Simulation summary

With HISS, we obtain for W<sub>3</sub>Se<sub>2</sub>Te<sub>4</sub> (space group P-6m2, #187) a calculated minimum direct band gap of 0.586 eV. With HSE06, we obtain for SrSnSO<sub>6</sub> (space group P312, #149) a calculated minimum direct band gap of 4.925 eV, a Hill shear modulus of 55.54 GPa, an aggregate Young's modulus Y (VRH) of 143.9 GPa, an elastic stiffness constant C<sub>11</sub> of 273.9 GPa, an elastic stiffness constant C<sub>12</sub> of 134.0 GPa and an elastic stiffness constant C<sub>13</sub> of 52.42 GPa.